sodium tricyanomethanide (NaC4N3) [R-3c, rhombohedral]
functional: DD-r²SCANH
minimum direct energy gap less the fundamental gap with the dielectric-dependent hybrid DD-r²SCANH: 0.15 eV

SrSbS2Cl [Pnma, orthorhombic]
functional: DD-r²SCANH with spin-orbit coupling
minimum direct energy gap less the fundamental gap with the dielectric-dependent hybrid DD-r²SCANH: 0.00 eV

ScSI [Pmmn, orthorhombic]
functional: DD-r²SCANH with spin-orbit coupling
minimum direct energy gap less the fundamental gap with the dielectric-dependent hybrid DD-r²SCANH: 0.14 eV

lead indium tantalate (Pb2InTaO6) [R3, rhombohedral]
functional: DD-r²SCANH with spin-orbit coupling
minimum direct energy gap less the fundamental gap with the dielectric-dependent hybrid DD-r²SCANH: 0.00 eV

silver aluminum sulfide (AgAlS2) [P3m1, trigonal]
functional: DD-r²SCANH with spin-orbit coupling
minimum direct energy gap less the fundamental gap with the dielectric-dependent hybrid DD-r²SCANH: 0.06 eV

PbZrS3 [Pnma, orthorhombic]
functional: DD-r²SCANH with spin-orbit coupling
minimum direct energy gap less the fundamental gap with the dielectric-dependent hybrid DD-r²SCANH: 0.18 eV

KSbSe2 [Cc, monoclinic]
functional: DD-r²SCANH with spin-orbit coupling
minimum direct energy gap less the fundamental gap with the dielectric-dependent hybrid DD-r²SCANH: 0.04 eV

ordered K0.5Na0.5AsH2 [I4/mcm, tetragonal]
functional: DD-r²SCANH with spin-orbit coupling
minimum direct energy gap less the fundamental gap with the dielectric-dependent hybrid DD-r²SCANH: 0.35 eV

cubic perovskite potassium tantalate
functional: DD-r²SCANH with spin-orbit coupling
minimum direct energy gap less the fundamental gap with the dielectric-dependent hybrid DD-r²SCANH: 0.57 eV

Rb2TeSe2 [Cmc2_1, orthorhombic]
functional: DD-r²SCANH with spin-orbit coupling
minimum direct energy gap less the fundamental gap with the dielectric-dependent hybrid DD-r²SCANH: 0.07 eV

KCl3 [Pnma]
functional: DD-r²SCANH
minimum direct energy gap less the fundamental gap with the dielectric-dependent hybrid DD-r²SCANH: 0.09 eV

δ-yttrium sulfide
functional: DD-r²SCANH with spin-orbit coupling
minimum direct energy gap less the fundamental gap with the dielectric-dependent hybrid DD-r²SCANH: 0.00 eV

KCuAu2S2 [P2_1/m, monoclinic]
functional: DD-r²SCANH with spin-orbit coupling
minimum direct energy gap less the fundamental gap with the dielectric-dependent hybrid DD-r²SCANH: 0.41 eV

KBa4Sb3O [I4/mcm, tetragonal]
functional: DD-r²SCANH with spin-orbit coupling
minimum direct energy gap less the fundamental gap with the dielectric-dependent hybrid DD-r²SCANH: 0.06 eV

RbBaIrH6 [F-43m, cubic]
functional: DD-r²SCANH with spin-orbit coupling
minimum direct energy gap less the fundamental gap with the dielectric-dependent hybrid DD-r²SCANH: 0.16 eV

NH4GeI3 [R3m, rhombohedral]
functional: DD-r²SCANH with spin-orbit coupling
minimum direct energy gap less the fundamental gap with the dielectric-dependent hybrid DD-r²SCANH: 0.03 eV

lithium aluminum molybdate (LiAlMo2O8) [P-3m1, trigonal]
functional: DD-r²SCANH with spin-orbit coupling
minimum direct energy gap less the fundamental gap with the dielectric-dependent hybrid DD-r²SCANH: 0.11 eV

NaLaHgSe3 [R3m, rhombohedral]
functional: DD-r²SCANH with spin-orbit coupling
minimum direct energy gap less the fundamental gap with the dielectric-dependent hybrid DD-r²SCANH: 0.00 eV

Rb2LiPS4 [C2/c, monoclinic]
functional: DD-r²SCANH with spin-orbit coupling
minimum direct energy gap less the fundamental gap with the dielectric-dependent hybrid DD-r²SCANH: 0.00 eV

PbLa2S4 [Cc, monoclinic]
functional: DD-r²SCANH with spin-orbit coupling
minimum direct energy gap less the fundamental gap with the dielectric-dependent hybrid DD-r²SCANH: 0.14 eV

Th2(CN2)N2 [Cmce, orthorhombic]
functional: DD-r²SCANH with spin-orbit coupling
minimum direct energy gap less the fundamental gap with the dielectric-dependent hybrid DD-r²SCANH: 0.11 eV

KLaS2 [R-3m]
functional: DD-r²SCANH with spin-orbit coupling
minimum direct energy gap less the fundamental gap with the dielectric-dependent hybrid DD-r²SCANH: 0.30 eV

calcium scandate (CaSc2O4) [Pnma, orthorhombic]
functional: DD-r²SCANH
minimum direct energy gap less the fundamental gap with the dielectric-dependent hybrid DD-r²SCANH: 0.00 eV

LaCd2SbO6 [R3]
functional: DD-r²SCANH with spin-orbit coupling
minimum direct energy gap less the fundamental gap with the dielectric-dependent hybrid DD-r²SCANH: 0.08 eV

Rb2LiRhBr6 [P-3m1, trigonal]
functional: DD-r²SCANH with spin-orbit coupling
minimum direct energy gap less the fundamental gap with the dielectric-dependent hybrid DD-r²SCANH: 0.06 eV

Sr3W2O9 [C2/c, monoclinic]
functional: DD-r²SCANH with spin-orbit coupling
minimum direct energy gap less the fundamental gap with the dielectric-dependent hybrid DD-r²SCANH: 0.03 eV

NaAuS [Cmcm]
functional: DD-r²SCANH with spin-orbit coupling
minimum direct energy gap less the fundamental gap with the dielectric-dependent hybrid DD-r²SCANH: 0.29 eV

sodium tellurite (Na2TeO3) [P2_1/c, monoclinic]
functional: DD-r²SCANH with spin-orbit coupling
minimum direct energy gap less the fundamental gap with the dielectric-dependent hybrid DD-r²SCANH: 0.05 eV

potassium tribromide (KBr3) [Pnma, orthorhombic]
functional: DD-r²SCANH with spin-orbit coupling
minimum direct energy gap less the fundamental gap with the dielectric-dependent hybrid DD-r²SCANH: 0.05 eV

ordered Y2Sn0.5Ge1.5O7 [R-3m, rhombohedral]
functional: DD-r²SCANH with spin-orbit coupling
minimum direct energy gap less the fundamental gap with the dielectric-dependent hybrid DD-r²SCANH: 0.08 eV

Si2B3ON5 [Cm, monoclinic]
functional: DD-r²SCANH
minimum direct energy gap less the fundamental gap with the dielectric-dependent hybrid DD-r²SCANH: 0.15 eV

pyroxene CaZnGe2O6
functional: DD-r²SCANH with spin-orbit coupling
minimum direct energy gap less the fundamental gap with the dielectric-dependent hybrid DD-r²SCANH: 0.16 eV